Simulation summary

r²SCAN gives Ag1 Br4 Rb1 Zn1 (I-4, No. 82) a crystal density of 3.57 g/cc and a cohesion energy of 2.61 eV/atom.
r²SCAN predicts that Pd1 Se2 Tl2 (Immm, No. 71) has a crystal density of 8.38 g/cc, an E_hull (compound itself excluded from the hull) of 13 meV/atom and a cohesion energy of 3.10 eV/atom.
r²SCAN gives NaAlO2 (Pna21) a crystal density of 2.77 g/cc, an E_hull (compound itself excluded from the hull) of -107 meV/atom and a cohesion energy of 5.40 eV/atom. In experiments on it, the density is 2.754 g/cm³ (orthorhombic).
r²SCAN gives B2 Li8 O7 (P-1, No. 2) a crystal density of 2.20 g/cc and a cohesion energy of 4.96 eV/atom.